formula  space group  case  functional  remark  result
magnesium orthostannate (Mg2SnO4)  Pbam, no. 55  -  r2SCAN  -  net spin moment 0.00 Bohr magnetons per atom
Hf2TiNb3O9N3  P2_1, no. 4  -  HSEsol  -  calculated Eg (with SOC) 3.58 eV; volumetric mass density 7.59 g/cc; decomposition energy (negative if stable) 65 meV per atom
MnGe2O5  Pnma, no. 62  -  HSE06  -  ΔHf -1.74 eV/atom
W2Si2AsP5  P3m1  -  rev-vdW-DF2  -  net spin moment 0.00 Bohr magnetons per atom
PdSb4O6  Fd-3m, no. 227  -  r²SCAN+rVV10  -  shear modulus μ 32 GPa; Young's modulus 85 GPa
Cs2Rb2Se  R-3m  -  r2SCAN  -  K0 5 GPa
CaCu5-type YCu5  P6/mmm  -  PBEsol  -  phonon-limited resistivity along the most conductive direction at 300 K 5.98 micro-ohm cm; ratio of the largest to the smallest principal resistivity 2.26; resistivity due to phonon scattering at 77 K, calculated with Ziman's formula 1.67 micro-ohm cm; temperature coefficient of the phonon-limited resistivity at 300 K 0.355 % per K; τ_Drude(300 K) 15.2 fs; PBEsol plasma energy 5.81 eV
aluminum diboride (AlB2)  I4_1/amd, no. 141  -  r2SCAN  -  calculated band gap 0.00 eV
Li3BaYCd2Sb4  P2_1/m, no. 11  temperature: 300  Boltzmann equation in PET-MAD, on a structure that the potential relaxed and DFT didn't  -  MLIP-BTE fraction of phonon thermal conductivity arising from intermode tunneling at 300 K 16.41 %; 4-phonon scattering normalised by total scattering for heat-transporting modes at 300 K (phonon Boltzmann equation, MLFF) 17.8 %; Λ50 at 300 K (phonon BTE, MLIP) 22.1 nm; MLIP lattice thermal conductivity in the a direction at 300 K from the phonon BTE 1.22 W/m·K; lattice thermal conductivity along the b axis at 300 K from the Boltzmann transport equation with a machine-learning potential 1.33 W/m·K; MLIP-based BTE lattice thermal conductivity along c at 300 K 0.94 W/m·K
Ca6Sn2NF  Fm-3m, no. 225  -  AMSET without the carriers' screening of phonons (r²SCAN's bands fitted to HSE06's, with spin-orbit coupling)  -  μh (AMSET, 600 K) 126 cm²/(V s); maximum p-type power factor at 600 K from AMSET 15.7 μW/(cm K²); Seebeck coefficient calculated with AMSET at 600 K and a hole concentration of 10¹⁹ cm⁻³ 255 uV/K; p-type zT_max at 600 K for an assumed κ_lat 0.59; μh (AMSET, 600 K, second-best axis) 126 cm²/(V s); hole POP scattering rate at 600 K (undoped crystal) 69.9 per ps
half-Heusler TaIrGe  -  (111) surface plane  r2SCAN  may be polar  surface energy per unit area 2.25 J/m^2
Tl2PtSiS4  I4/mcm  -  G0W0 with spin-orbit coupling  -  calculated band gap 0.92 eV
Hg3TeSe2  Cc, no. 9  -  r²SCAN+rVV10  -  volumetric mass density 7.97 g/cc; decomposition energy (negative if stable) 21 meV per atom; atomization energy per atom 1.89 eV/atom; D(EF) 0.01 per eV per atom
Ba3In2O6  I4/mmm, no. 139  -  the Bethe-Salpeter equation (on r²SCAN's bands)  -  Bethe-Salpeter binding energy Eb of the first singlet exciton 0.319 eV; energy of the lowest singlet exciton relative to the lowest triplet 27.2 meV; oscillator strength of the first bright exciton along its strongest polarization direction 1.2 per nm³; total oscillator strength of the lowest bright exciton 0.80 per nm³; E(first non-dark singlet) − E(S1) 0.000 meV; energy of the first bright exciton relative to the lowest singlet 0.000 meV
ordered Sn0.2Ge0.8Te  R3m, no. 160  temperature: 600, bands: hse06, carriers: electrons, doping: 19  r²SCAN's bands fitted to HSE06's (with spin-orbit coupling)  -  E_CBM − E_VBM of the bands used (HSE06+SOC) 0.38 eV
chalcopyrite In0.5Al0.5As  -  donors: 5, acceptors: 5, bias: 0.3  HSE06 with spin-orbit coupling  -  calculated smallest vertical gap relative to the band gap Eg 0.00 eV; conduction-band density of states mass md* on the n-type side 0.12 m_0
Ba2NiTeO6  Fm-3m, no. 225  -  r²SCAN+U  -  calculated band gap 2.27 eV
HgS  P3121  wavelength: 193  HSE06  -  real part of the complex refractive index at 193 nm from HSE06 bands 2.27; Δn at 193 nm (HSE06 bands) 0.012
Na3PrN  P4/nmm, no. 129  spin-orbit: if heavy  phonons alone in r²SCAN, at 300 K  -  phonon-limited electrical resistivity at 300 K (r2SCAN, including any spin-orbit correction) 8.43 micro-ohm cm; r2SCAN electron mean free path at 300 K, including any spin-orbit correction 26.8 nm
Cs4VSe4  P4_2/nmc, no. 137  -  r2SCAN  the magnetic order is undecided  maximum atomic magnetic moment μ_max 1.00 Bohr magnetons; magnetization 0.03 T; energy of the lowest non-ferromagnetic order relative to the ferromagnetic state 0.0 meV per magnetic atom
BaPbHf2(BO3)4  R32, no. 155  -  r2SCAN  -  K0 108 GPa
LiV2O5  Cmc21  -  r²SCAN+U  -  calculated Eg^dir 0.99 eV
Y4Ga2O9  P21/c  -  r2SCAN  -  K0 135 GPa
AgSbTe3  R-3m, no. 166  -  r²SCAN+rVV10  -  volumetric mass density 7.21 g/cc; decomposition energy (negative if stable) 69 meV per atom; atomization energy per atom 2.72 eV/atom; D(EF) 0.58 per eV per atom